DFT results

With PBEsol, we obtain for hcp elemental cadmium (0001) [P63/mmc] (5.6 Å thin film) a DOS within ~0.2 eV of E_F of 0.317 states/eV per atom.
With PET-OMat-S (machine-learned potential), we obtain for the Ga(Si) defect in HfCoNiSi2 [I-4m2] (substitution level 1/10) a substitution energy of 1.1 eV.